First-principles data

1. amorphous Si₃N₄ with NH₂ and NH (rearranged configuration), recoil ejection of Si from the surface, single recoil event of 19.35 eV, Si knocked outward at 0° to the surface normal, starting 3.29 Å below the highest atom, 4 Si-N bonds to the substrate, 1.16 nm² supercell at 0 K: r2SCAN molecular dynamics (remark: a learned potential made the glass) displacement of Si along the outward surface normal after 4.81 fs 0.54 Å, displacement of Si along the outward surface normal after 10.4 fs 1.06 Å, displacement of Si along the outward surface normal after 16.51 fs 1.59 Å, displacement of Si along the outward surface normal after 21.97 fs 2.02 Å, displacement of Si along the outward surface normal after 29.17 fs 2.54 Å, displacement of Si along the outward surface normal after 37.57 fs 3.06 Å